Simulation summary

* Zn$_{2}$PbSn in Pm, No. 6: PBEsol calculated band gap 0.00 eV
* ordered Mo$_{0.75}$W$_{0.25}$S$_{2}$ in Imm2, No. 44: optB88-vdW hole mass (harmonic mean over directions) 0.750 m_e, shear modulus (Hill average) 37.25 GPa, Young's modulus (Hill average) 92.12 GPa, Poisson's ratio (Hill average) 0.236
* KBiZr$_{2}$O$_{6}$ in C2/m, No. 12: HSE06@PBE calculated smallest direct gap 4.321 eV
* Lu$_{3}$Sb$_{3}$V$_{2}$O$_{14}$ in C2, No. 5: r2SCAN net magnetic moment 0.00 μB per atom
* Sr$_{2}$ZrTiO$_{6}$ in P4/mmm, No. 123: PBEsol shear modulus (Hill average) 103.9 GPa, Young's modulus (Hill average) 259.9 GPa, elastic constant C11 309.3 GPa, elastic constant C12 127.0 GPa, elastic constant C13 87.27 GPa
* ordered Sn$_{0.5}$Si$_{0.5}$O$_{2}$ in P2$_{1}$, No. 4, under biaxial strain of -1.5% in the (010) plane: PBEsol (remark: doubtful) hole mass (harmonic mean over directions) 4.591 m_e
* SrSeO$_{4}$ in F-43m, No. 216, lattice fixed to that of BaSeO$_{4}$: revTPSS calculated smallest direct gap 3.377 eV
* ScGa$_{2}$AlO$_{6}$ in Cm, No. 8: LAK mean electron effective mass 0.37 electron masses
* Bi$_{2}$As$_{2}$Se$_{3}$TeS$_{2}$, nanosheet: PBEsol electron affinity 5.22 eV
* Rb2Au2I3Cl3 in Fmm2: PBE volume 37.8 Å³ per atom
* ordered Ge$_{0.75}$Si$_{0.25}$O$_{2}$ in C2/m, No. 12, [100] axis strained uniaxially by +0.75%: PBEsol lattice constant a 8.790 Å, lattice constant b 5.665 Å, lattice constant c 4.362 Å, density 5.717 g/cm³, mean distance to the nearest neighbour 1.828 Å, shortest distance from O to its first shell of neighbours 1.786 Å
* BaSrAl$_{7}$Ge in P4mm, No. 99: PET-OMat-S (machine-learned potential) elastic constant C44 22.31 GPa
* Ni$_{3}$CuAl$_{4}$ in R-3m, No. 166, under biaxial strain of +1% in the (0001) plane: PBEsol lattice constant a 4.117 Å, lattice constant c 19.89 Å, density 5.928 g/cm³, mean distance to the nearest neighbour 2.464 Å, shortest distance from Cu to its first shell of neighbours 2.525 Å, longest distance from Cu to its first shell of neighbours 2.530 Å
* Li2PNO2 in Cmc21, +3% biaxial strain in the (010) plane: PBE mean electronic relative permittivity 2.962, long-wavelength refractive index (mean over directions) 1.721
* MoP in P-6m2, No. 187, [11-20] axis strained uniaxially by -2%: PBEsol density of states within about 0.2 eV of the Fermi level 0.371 states/eV per atom, mean Fermi velocity 6.465 10⁵ m/s, energy relative to the unstrained cell 5.240 meV/atom, uniaxial stress, positive in tension -6.142 GPa
* PbGe$_{3}$ in P3m1, No. 156: PET-MAD-S 1.6 (machine-learned potential) (remark: without LO-TO splitting) highest zone-center phonon frequency 264 cm⁻¹
* InGaAlP$_{3}$ in Cm, No. 8, [010] axis strained uniaxially by -4.5%: SevenNet-0 (machine-learned potential) energy relative to the unstrained cell 12.06 meV/atom, uniaxial stress, positive in tension -3.753 GPa
* TiW2NbSi4 in Pmm2: PET-OMat-S (machine-learned potential) bulk modulus 168 GPa
* vacancy-ordered double perovskite Cs₂PdI₆: r²SCAN+D3(BJ) volume 40.6 Å³ per atom
* TiMo$_{2}$S$_{3}$Se$_{3}$ in P3m1, No. 156: optB88-vdW volume 20.2 Å³ per atom
* FeV2O6 in C2/m: PBEsol net magnetic moment 0.44 μB per atom
* NbWMo$_{2}$Se$_{8}$ in Imm2, No. 44, under biaxial strain of -1.5% in the (010) plane: PBE+D3(BJ) energy relative to the unstrained cell 6.623 meV/atom, mean in-plane stress, positive in tension -3.482 GPa
* GaAl2B2N5 in R3m, -2.4% uniaxial strain along [0001]: PBE static dielectric constant 11.3
* BaSrTiSnO$_{6}$ in F-43m, No. 216: LDA calculated smallest direct gap 3.279 eV